Q: What does RPBE//r2SCAN+rVV10 give for the reaction O-H* + O-GeH3* → (O)2GeH2* + H2 (later ligand exchange; following O-H* + Ge2H6 → O-GeH3* + GeH4; the grafted Ge is bonded to one O of the surface; GeH3 = germyl) on amorphous SiO2 with 4.1 OH per nm² (1.45 nm² cell) (remark: r2SCAN+rVV10 missed its lab check on barriers; may be largely strain; one patch of a glass that a learned potential made)?
A: The activation energy is 2.07 eV and the Ea,rev (from adsorbed products) is 1.81 eV.